First-principles data

Be4Cr3N7 (R3)
functional: r²SCAN
E_form: -0.75 eV/atom

TlAgMn2Te4 (Imma)
functional: r2SCAN+rVV10
E_form: -0.33 eV/atom

TiTeI (P63mc)
functional: r2SCAN+rVV10
E_form: -0.82 eV/atom

CsCl-type MgRh (Pm-3m)
functional: r²SCAN
E_form: -0.47 eV/atom

Sr2Ca2NiO5 (C2/m)
functional: r2SCAN+U
E_form: -2.66 eV/atom

Li2AuCl3 (C2/m)
functional: r2SCAN+rVV10
E_form: -1.44 eV/atom

NbNI (P4/nmm)
functional: r2SCAN+D4
E_form: -0.81 eV/atom

CsYMnS3 (Cmcm)
functional: r2SCAN+rVV10
E_form: -1.84 eV/atom

Sr2MnReO6 (I4/mmm)
functional: GGA-PBE
E_form: -2.19 eV/atom

BaAuBO3 (Cmcm)
functional: r²SCAN
E_form: -2.20 eV/atom

Cr2Be3Si (Cmcm)
functional: r²SCAN
E_form: -0.21 eV/atom

CoO (C2)
functional: r2SCAN+U
E_form: -1.20 eV/atom
lab value: CoO (Fm-3m): formation enthalpy -237.9 kJ/mol

Tl3Zn2F7 (Cmmm)
functional: r²SCAN
E_form: -2.27 eV/atom

TaSCl (P31m)
functional: r2SCAN+rVV10
E_form: -1.23 eV/atom

MoCr2Si6 (C222)
functional: r²SCAN
E_form: -0.29 eV/atom

RhP3H6 (R-3c)
functional: r²SCAN
E_form: -0.13 eV/atom

InSiI5 (P-1)
functional: r2SCAN+rVV10
E_form: -0.43 eV/atom

K2HgSe4 (I-42d)
functional: r²SCAN
E_form: -0.66 eV/atom

Pd3Bi2S2 (R-3m)
functional: r²SCAN
E_form: -0.33 eV/atom

MnBr2 (Pnnm)
functional: r2SCAN+rVV10
E_form: -1.19 eV/atom
lab value: MnBr2 (P-3m1): formation enthalpy -384.2 kJ/mol (298 K)

Cs2MnCl5 (P4/mmm)
functional: r2SCAN+U
E_form: -1.85 eV/atom

Lu8B18O27Cl24 (P3)
functional: r2SCAN+rVV10
E_form: -2.56 eV/atom

LiAlGeSe4 (I-4)
functional: HSEsol
E_form: -0.83 eV/atom

LuCu5S4 (P21/m)
functional: GGA-PBE
E_form: -0.57 eV/atom